## TiCoSb (110) [F$\bar{4}$3m] with a ZrO$_{2}$ (110) [Fm$\bar{3}$m] overlayer
r²SCAN+rVV10 with HSE06 band edges results
hole barrier from ZrO$_{2}$ into TiCoSb: -3.27 eV
electron barrier from TiCoSb into ZrO$_{2}$: 0.322 eV

## ZrSi$_{2}$ (010) [Cmcm] with a Fe$_{4}$N (100) [Pm$\bar{3}$m] overlayer
r²SCAN+rVV10 results
ideal work of separation (W$_{sep}$): 5.45 J/m2
shortest interatomic distance across the interface: 2.42 Å
work function difference (Fe$_{4}$N minus ZrSi$_{2}$): -0.793 eV